DFT results

C4 Cd1 Mg1 N4 S4 (P21, No. 4) was studied in r2SCAN meta-GGA, where its formation energy equals -0.1 eV per atom.

ximengite (BiPO4) was studied in HSE06 hybrid DFT, where its calculated least direct gap equals 5.90 eV.

Within r2SCAN meta-GGA, Li1 Lu1 Tl2 (Fm-3m, No. 225) is found to have a volume of 23 Å³ per atom.

Within r2SCAN, at 0 K, by one route, Mg3 O6 Te1 (R3, No. 146) is found to have a spontaneous polarisation of 66.5 μC/cm².